First-principles data

Within r²SCAN+SOC, the indium tin sulfide InSnS<sub>3</sub> (P-31m, No. 162) is found to have a spin splitting ΔE<sub>VB</sub> of 0.00 meV, a valence-band spin-splitting coefficient α of 0.00 eV Å, a conduction-band spin splitting of 0.00 meV and a conduction-band spin-splitting coefficient α of 0.00 eV Å.
Within r²SCAN+rVV10, As<sub>2</sub>Ba<sub>4</sub>ClI (P2/m, No. 10) is found to have a ΔE<sub>hull</sub> of 20 meV/atom, a crystal binding energy relative to isolated atoms of 4.10 eV atom⁻¹, a density of 4.60 g/cm^3 and a ΔE<sub>f</sub> with SOC of -1.872 eV atom⁻¹.